Simulation summary

When the N–Al complex (N_O–Al_Hf) in ferroelectric orthorhombic HfO₂ (charge -1, spin 1/2, on the O site with 3 Hf at a mean 2.10 Å, about C1 symmetry, nucleus: O with 3 Hf at 2.02 to 2.10 Å, 2.9 Å from the atom with the most spin) is calculated with r²SCAN on HSE06 geometries (remark: the electron may be partly the host's own; the sign means little, as η is near 1), the eQV_zz/h at the ¹⁷O nucleus is -1.02 MHz.